Calculated properties

Within ωB97X-D3(BJ), the transition state for the gas-phase protolysis reaction TaI5 + HBr → TaBrI4 + HI (on the singlet surface) is found to have a Ta-I distance (breaking bond) of 2.91 Å, a Mayer bond order of the breaking Ta–I bond of 0.66, a H-Br distance (breaking bond) of 1.74 Å, a Mayer bond order of the breaking H–Br bond of 0.39, a r(Ta–Br) for the bond being formed of 2.71 Å and a Mayer bond order of the developing tantalum–bromine bond of 0.65.